tetragonal PtRuTa₂ (space group P4/mmm)
functional: r²SCAN
bare Drude plasma energy: 7.01 eV
minimum Drude plasma frequency over polarization directions: 6.95 eV
lowest bulk plasmon energy: 14.26 eV
total solar absorptance of an opaque surface: 37 %
daylight transmission at 10 nm thickness: 16 %
width of the energy range where the principal components of Re ε differ in sign: 0.00 eV